Computed values

compound; symmetry; case; functional; remark; result
SnSi3CGe3; Cm; -2.25% (001) biaxial strain; MACE-MPA-0 (machine-learned potential); -; volume 19 A^3/atom
vanadium tungsten niobium carbide (VW2NbC4); Pmm2; at 5 GPa; PBE; -; DOS within ~0.2 eV of EF 0.652 states/eV per atom
barium lutetium manganese oxide (Ba2Lu2Mn4O11); Cmmm; -; PBE+U; -; total magnetic moment per atom 0.8 μB/atom
zinc cobalt fluoride (ZnCoF4); Cmmm; -; mBJ; doubtful; mh* (harmonic average over directions) 9.033 mₑ
Si8C7Ge; Pm; -1% (100) biaxial strain; PBEsol; -; calculated bandgap 0.0 eV
tin silicide (SnSi7); P-43m; +0.5% [110] uniaxial strain; r2SCAN; -; frequency of the lowest Γ-point optical mode (negative values denote imaginary frequencies) 106.6 cm⁻¹
SbCoO3; Pnma; -; PBE+U; -; volume 12 A^3/atom
tin silicide (Sn3Si2); R3m; -; GFN1-xTB (tight binding); without LO-TO splitting; highest Γ-point phonon frequency 480 cm⁻¹